DFT results

crystal & space group & case & method & remark & result \\
\hline
VN & P$\bar{6}$m2, No. 187 & vacancy-assisted Au migration, at a V lattice site with a paired V vacancy, rich limits bounded by the pure elements or by spontaneously forming vacancies, no competing compounds included & optB86b-vdW on r2SCAN geometries & the same calculation in r2SCAN missed its lab check; a structure wasn't relaxed in its final electronic state; diffusion in real samples may be far faster & Q with thermal equilibrium vacancies (V-rich limit) 7.05 eV; Q with thermal equilibrium vacancies (N-rich limit) 4.32 eV \\
a single Pd adatom on Ti(0001) & - & - & transition-state theory on r2SCAN+rVV10 with PBEsol's prefactor & this method missed its lab check on barriers & jump rate per path along the easiest diffusion direction at 25 °C 7.3e+09 s⁻¹; jump rate per path along the easiest diffusion direction at 100 °C 2.4e+10 s⁻¹; jump rate per path along the easiest diffusion direction at 250 °C 9e+10 s⁻¹ \\
(111) face of bare nickel & - & ordered monolayer of the carboxylic acid C13H26O2 (R-COOH → RCOO* + ½ H2, R = dodecyl), coverage 3.85 molecules nm⁻², 1 per surface cell & rev-vdW-DF2 & not checked against measurements; uncertain by about 0.2 μB & change in the ferromagnetic slab's spin magnetic moment on monolayer formation 0.1 μB per molecule \\
amorphous oxide with a metal composition of In:Ga:Zn = 1:4:1 & - & O atom (bonded to 1 In and 2 Ga; 2.84 Å from the defect) at an O vacancy (charge +2; the missing O was bonded to 1 In and 2 Ga; nearest metals In at 1.8 Å, Ga at 2.2 Å, Ga at 2.5 Å, In at 3.2 Å and Ga at 3.5 Å) & DFT-r2SCAN & such values missed their lab check; a learned potential made the glass; includes a lasting rearrangement of the glass & ¹⁷O quadrupolar coupling constant C_Q 5.36 MHz; quadrupolar asymmetry 0.75 \\
NbAl$_3$ & I4/mmm, No. 139 & vacancy-assisted K migration, on the Al sublattice, in a pair with one Al vacancy & DFT-r2SCAN & not checked against measurements & solute–vacancy binding energy (positive = attractive) 0.54 eV \\
surface-hydroxylated m-HfO$_2$($\bar{1}$11) (2.3 OH_t and 2.3 OH_br per nm²) & - & Zr atom (in H2O2Zr; bonded to 2 O, and to 2 O of the surface) of the adsorbed product of the step O-H* + O-Zr(OH)3* → (O)2Zr(OH)2* + H2O (earlier: ZrCl4 binds at O-H and loses Cl as HCl, then H2O replaces the grafted group's Cl with OH, releasing HCl (three times)), at a coverage of 0.76/nm² & HSE06 ΔSCF on r2SCAN+rVV10 geometries & not checked against measurements; the product may have lower forms; less sure for a transition metal in a compound & E$_B$(Zr 3d5/2) − E$_B$(Zr 3d5/2 of Zr bonded to 4 Cl in gas-phase ZrCl$_4$) -2.35 eV \\
reaction TiBr4* → TiBr3* + Br* on Al-terminated γ-TiAl(110) precovered with 17.5 Al per nm² & - & 1.37 nm² of surface per periodic cell & optB88-vdW//rev-vdW-DF2 & the same calculation in rev-vdW-DF2 missed its lab check on clean surfaces' barriers & activation energy (E$_a$) relative to the adsorbed reactant state 0.15 eV; transition-state energy referenced to the vapor-phase reactant -1.54 eV; ΔΔE_TS (covered − clean, each vs. gas phase) 0.51 eV \\
bulk diffusion of Ti in Cu & - & - & RPBE & the same calculation in r2SCAN missed its lab check & excess energy of Ti on a substitutional site over the most favorable Ti configuration there 0.00 eV; energy of the Ti_Cu–v_Cu pair above the most favourable Ti configuration there 0.98 eV \\